Computed values

NaBa₃Si₂₃ [Pm3̄n, No. 223] was studied in r²SCAN, where its unscreened free-electron (Drude) plasma energy equals 1.72 eV, its lowest volume plasmon energy Ep equals 14.14 eV, its solar absorptance of an opaque sample equals 55 %, its luminous transmittance T_lum for a 10 nm thin film equals 51 % and its average imaginary part of the interband relative permittivity (800–2500 nm) equals 29.

C₂H₈I₂N₄S₂ [C2/c, No. 15] was studied in r2SCAN+rVV10, where its VB1–VB2 splitting equals 0.11 eV.

K₄MgZnSn₂ [C2/m, No. 12] was studied in r²SCAN, where its VB1–VB2 splitting equals 0.36 eV.

Within r²SCAN, Co₂AsP [P2₁/m, No. 11] is found to have a Vzz(As) of 11.0 ×10²¹ V/m², an As quadrupolar asymmetry parameter ηQ of 0.66, a magnitude of CQ(As) of 82.4 MHz, a highest zero-field quadrupole resonance frequency of the As nuclei of 44.1 MHz, a Vzz(P) of 4.15 ×10²¹ V/m² and a P quadrupolar asymmetry parameter ηQ of 0.91.